Calculated properties

Formula & Symmetry & Theory & Remark & Energy relative to the P-421m order [meV/atom] \\
\hline
ordered Ge0.5Si0.5O2 & Imm2 & DFT (LDA) & doubtful: it includes the strain energy of another functional's geometry & 6.081 \\